First-principles data

With HSE06, we obtain for a neutral Y interstitial in Y3Sc4N7 [R-3m] (42-atom cell) a computed widest band gap in the vicinity of the Fermi level of 0.781 eV and a computed HOMO-LUMO gap of 0.000 eV.